According to r²SCAN+SOC, Si substituting for In (site 3 of 7) in In7NP6 in Cm (1 in 21) (remark: doubtful: it includes the strain energy of another functional's geometry) has a substitution energy E_sub of 0.76 eV. At the LDA level, the Ga_Al defect (12-fold site) in CoAg2Al2 in No. 107 (1 in every 10 substituted) (remark: doubtful: it includes the strain energy of another functional's geometry) shows a substitution energy E_sub of 0.34 eV. According to HSE06, the In_Cd defect (site 1 of 3) in Cd3HgZn2S6 in No. 156 (1 in every 12 substituted) (remark: doubtful: it includes the strain energy of another functional's geometry) has a substitution energy E_sub of 1.16 eV. At the OFR2 level, Si substituting for Ga (site 3 of 4) in Ga2AlAsSb2 in Pm (1 in 8) (remark: doubtful: it includes the strain energy of another functional's geometry) shows a substitution energy E_sub of 1.30 eV.